Simulation summary

formula	symmetry	case	method	remark	result
Sc2In2AlN5	R-3m	R-3m order with 25% unlike pairs	PBEsol	-	atomic volume 11.2 Å3/atom
CCrNTi3	Amm2, no. 38	120° spiral magnetic order	r²SCAN	doubtful	atomic volume 11.9 Å3/atom
Co-Al compound Co2Al3	I4/mmm, no. 139	at p = 3 GPa	PBEsol	-	D(E) averaged from about 0.2 eV below to about 0.2 eV above E_F 0.469 states/eV per atom; spin polarization near the Fermi level -4.18 %; maximum spin magnetic moment on a single atom 0.521 Bohr magnetons; spin-orbit-induced magnetic anisotropy energy (positive for an easy axis) 0.010 meV/atom; uniaxial magnetocrystalline anisotropy constant K_u (positive for easy axis) 0.130 MJ/m³; μ_orb of the most magnetic element 0.023 Bohr magnetons
cobalt scandium oxide (CoSc2O)	R-3m, no. 166	-	r²SCAN	-	elastic Debye temperature θ_D 492.6 K